Q: What does DD-RSH-CAM give for a neutral F-site vacancy (next to 1 V) in Ge₂VF₈ (C2/m, No. 12) (33-atom host supercell) (remark: doubtful)?
A: The calculated widest DOS gap near the Fermi level E_F is 3.075 eV.

Q: What does HSE give for MgCa₃O₈ (R-3, No. 148)?
A: The mean atomic volume is 12.2 Å³/atom.